crystal & space group & theory & result \\
\hline
Ba$_3$SrTa$_2$O$_9$ & P$\bar{3}$m1 & HSE & computed band gap 5.05 eV \\
Ba4CaO5 & R-3m & r2SCAN+rVV10 & volume 19.4 Å³ per atom \\
Ba$_4$FeCrO$_4$(CO$_3$)$_2$ & P1 & r2SCAN+U+rVV10 & largest atomic moment 3.36 μB; magnetisation 0.00 T; lead of parallel spins over the best other order -17 meV per magnetic atom \\
Zn$_3$Ni$_4$O$_8$ & R$\bar{3}$m & r2SCAN+U & volume 9.8 Å³ per atom \\
HfVCo$_2$ & Fm$\bar{3}$m & r²SCAN & volume 14.0 Å³ per atom \\
MgZnS$_2$ & Pna2$_1$ & r2SCANh & formation energy -1.34 eV per atom \\
TiV$_2$O$_7$ & C2/m & r²SCAN & magnetic moment 0.00 μB per atom \\
KNpO4 & P4/nmm & r²SCAN & density 5.87 g/cm³; energy above competing phases 151 meV/atom; cohesive energy 5.27 eV/atom \\